Q: What does r²SCAN give for hexagonal InN (P63mc, No. 186) (wurtzite structure, in tension along [0001], other stresses relaxed)?
A: The lowest phonon frequency at 15% tensile strain (small-supercell wavevectors, translational modes excluded, negative if imaginary) is 1.84 THz.

Q: What does r²SCAN give for cubic Ru (Fm-3m, No. 225) (under a constant hydrostatic pressure of 4 GPa, in shear on (111) along [11-2], other stresses relaxed, stress and strain counted from the hydrostatic state)?
A: The lowest phonon frequency on a small supercell's q-grid at shear strain γ = 7% (zone-center acoustic modes omitted, negative for an unstable mode) is 2.39 THz.